The reaction Si2H6(g) + H* → Si2H5* + H2(g) (exchange with a surface group; the molecule's Si atom gives one of its own H atoms to the leaving group, and takes the surface's) at a surface Si atom on hydrogen-terminated Si(001)-2×1 surface (2.36 nm² surface cell) was studied in transition-state theory on ωB97M-V//r2SCAN+rVV10 with a CCSD(T) cluster correction (remark: not checked against measurements), where its log10 of the rate constant of crossing the barrier in s⁻¹ (from the adsorbed state, 800 °C) equals 3.0 and its log10 of the rate constant of crossing the barrier in s⁻¹ (from the adsorbed state, 1000 °C) equals 4.8. Within transition-state theory on r2SCAN+rVV10, the reaction Hf-O-H* + AlMe3 → Hf-O-AlMe2* + CH4 (next cycle's ligand exchange; following O-H* + HfCl4 → O-HfCl3* + HCl and then O-HfCl3* + H2O → O-HfCl2(OH)* + HCl and then O-HfCl2(OH)* + H2O → O-HfCl(OH)2* + HCl and then O-HfCl(OH)2* + H2O → O-Hf(OH)3* + HCl; the grafted Hf is bonded to one O and one OH of the surface) on hydroxylated (101) surface of α-cristobalite SiO2, 4.9 OH nm⁻², all single silanols (1.63 nm² surface cell) (remark: this method missed its lab check on barriers) is found to have a log10 of the rate constant of crossing the barrier in s⁻¹ (from the adsorbed state, 100 °C) of 4.8, a log10 of the rate constant of crossing the barrier in s⁻¹ (from the adsorbed state, 200 °C) of 6.5, a log10 of the rate constant of crossing the barrier in s⁻¹ (from the adsorbed state, 300 °C) of 7.6 and a log10 of the rate constant of crossing the barrier in s⁻¹ (from the adsorbed state, 400 °C) of 8.4.